DFT results

formula  space group  system  theory  remark  net spin moment of the cell [μB]  largest spin moment on one atom [μB]
trigonal W3MoSSe7  P3m1, #156  Bi_W (site 3 of 3), on 1 of 9 sublattice sites  LDA  doubtful  0.003  0.000